Simulation summary

monoclinic HfO2 [P21/c], Ti on Hf's site next to a vacancy of O, charge -2, spin 1, on the O site with 4 Hf at a mean 2.20 Å, about C1 symmetry, nucleus: Ti with 6 O at 2.13 to 2.29 Å, part of the defect and with the most spin by r2SCAN on HSE06 geometries (remark: transition-metal guests' couplings missed their lab check; the orbital term is left out, and may be large; in a test radical the isotropic part was over 25% off the all-electron value) => dipolar hyperfine constant T for ⁴⁷Ti (A∥ = a_iso + 2T) 2.70 MHz
rutile (O2Ti), nearest-neighbor V_O–Al_Ti pair, charge 0, spin 1/2, about C1 symmetry, nucleus: Ti with 6 O at 1.99 to 2.08 Å, with the most spin by DD-PBE0 on HSE06 geometries (remark: hardly checked against measurements for such a metal; the orbital term is left out, and may be large) => dipolar hyperfine constant T for ⁴⁷Ti (A∥ = a_iso + 2T) 11.1 MHz
monoclinic O2Zr [P21/c], Ti_Zr, charge -2, spin 1, about C1 symmetry, nucleus: Ti with 7 O at 2.15 to 2.35 Å, part of the defect and with the most spin by HSE (remark: transition-metal guests' couplings missed their lab check; the orbital term is left out, and may be large) => dipolar hyperfine constant T for ⁴⁷Ti (A∥ = a_iso + 2T) -2.96 MHz
beta-N4Si3 [P63/m], Ti_Si, charge -1, spin 1/2, about Cs symmetry, nucleus: Ti with 4 N at 1.93 to 1.99 Å, part of the defect and with the most spin by DD-PBE0 on HSE06 geometries (remark: transition-metal guests' couplings missed their lab check; the orbital term is left out, and may be large) => dipolar hyperfine constant T for ⁴⁷Ti (A∥ = a_iso + 2T) -15.3 MHz